Crystal; Space group; Theory; V/N [Å3/atom]
hexagonal Zr4C3As; P63/mmc, hexagonal; PBEsol; 14.3